DFT results

PBEsol+DMFT gives a slab model of the (100) surface of Ga2Co2Sr (approx. thickness 10 Å, Al instead of the outermost Ga) a calculated band gap of 0.00 eV. r²SCAN+rVV10 predicts that a neutral Al interstitial in BaCu2Al3 (space group P6/mmm) (36-atom cell) (remark: doubtful: a label or description may not fit the structure that was computed) has a DOS within ~0.4 eV of EF of 0.313 states/eV per atom. RS-DDH gives Y3SbO7 (space group Cmcm) a calculated widest band gap in the vicinity of the Fermi level of 5.644 eV and a calculated occupied-unoccupied gap of 5.644 eV. DFT-PBEsol predicts that triclinic Ag3Ni3CoRu (space group P1) has a mean nearest-neighbour (NN) distance of nickel for a coordination number of 12 of 2.582 angstrom. DFT (r2SCAN) gives the neutral Ni vacancy (site 3 of 3) in tetragonal ZnNi3 (space group I4/mmm) (supercell size: 32 atoms) a DOS within ~0.4 eV of EF of 0.841 states/eV per atom, a spin polarisation in the vicinity of the Fermi level of -50.25 %, a total spin magnetic moment of the cell of 9.211 Bohr magnetons and a largest single-site spin moment (m_max) of 0.607 Bohr magnetons. DFT-PBEsol gives the (11-20) surface of rhombohedral CuGePS (space group R3m) (d_slab = 3.7 Å) a calculated band gap of 1.22 eV. TM gives Al substituting for Cd in Cs3CdBr5 (space group I4/mcm) (1 in 4) (remark: doubtful: it includes the strain energy of another functional's geometry) a substitutional energy of 1.18 eV. MACE-MPA-0 (machine-learned potential) predicts that the (11-20) surface of rhombohedral InCdPSe (space group R3m) (d_slab = 4.2 Å) has a surface energy γ of 0.33 J m-2. PBEsol+DMFT predicts that the (110) surface of orthorhombic MnCuBaSe3 (space group Cmcm) (d_slab = 3.8 Å) has a calculated band gap of 0.00 eV. r²SCAN+D3(BJ) gives a neutral Se interstitial in BiSb5Se3Te6 (space group P3m1) (45-atom cell, from the pure elements) a ΔEf of 1.09 eV. r²SCAN+D3(BJ)-ATM gives monoclinic ordered Si0.75Ge0.25S (space group Cm) (remark: doubtful: it includes the strain energy of another functional's geometry) a ΔE_mix vs. Cmc21 SiS and Cmc21 GeS of 0.514 meV per atom. DFT (r2SCAN) gives the neutral Zr vacancy (site 3 of 3) in trigonal Zr2S3 (space group P-31c) (40-atom supercell, Zr-rich conditions) a ΔEf of 2.99 eV. rMS-RPBEl gives rhombohedral Tl2Pd3SeS (space group R3m) a DOS within ~0.4 eV of EF of 0.526 states/eV per atom. DFT-PBEsol predicts that Pt4CuAgGa2 (space group Cmmm) has a DOS within ~0.4 eV of EF of 0.263 states/eV per atom and a ΔE_mix vs. I4/mmm Pt2CuGa and I4/mmm Pt2AgGa of 10.98 meV per atom. r²SCAN+D3(BJ)-ATM predicts that trigonal TaHf4Se5Te5 (space group P3m1) has a DOS within ~0.4 eV of EF of 0.275 states/eV per atom. PET-MAD-S 1.6 (machine-learned potential) gives the neutral N vacancy (next to 2 Mo and 4 Ti) in triclinic MoTi4Zr2N7 (space group P-1) (42-atom cell, chemical potentials of the pure elements) a ΔEf of 1.21 eV.